Computed values

- ZnF2(110), reaction ZnI* + F* + SiI4(g) → ZnI2* + SiFI3(g) at a top Zn atom (originally bonded to 5 F), 1.65 nm² cell: r2SCAN+rVV10 (remark: not checked against measurements; a state may be metastable) reaction energy of the ligand's uptake -0.76 eV
- bare Si(100) p(2×2) surface with tilted dimers, N atom (bonded to 2 C and Sn; N-C 1.45 Å, N-Sn 2.04 Å) of intact adsorbed Sn(NMe2)4, coverage 0.85 per nm²: HSE06 ΔSCF on r2SCAN+rVV10 geometries (remark: its lab check passed, but had no case like this; at best metastable, as a reacted form is lower) N 1s core-level binding energy (CLBE, from the surface's pre-adsorption vacuum level, aligned to one measured peak) 403.21 eV
- Ta(110) with Co on 1/4 of the lattice sites of the first layer: DFT (PBEsol) (remark: the added element's arrangement is assumed) Co d-band center relative to E_F, topmost layer -1.00 eV, Ta d-band center relative to E_F, topmost layer 1.01 eV
- titanium aluminide (TiAl) in P4/mmm, tetragonal, superlattice intrinsic stacking fault (SISF) on (111), with a shift of 1/6[11-2]: RPBE on r2SCAN geometries (remark: the same calculation in r2SCAN missed its lab check) fault energy per unit area 171 mJ/m²